amorphous InGaZnO4, O atom (bonded to 2 In, 1 Ga and 1 Zn at 1.85 to 2.42 Å), defect-free, quenched sample 6 by HSE06 on r²SCAN geometries (remark: such values missed their lab check; a learned potential made the glass) → quadrupole coupling C_Q of ¹⁷O -2.86 MHz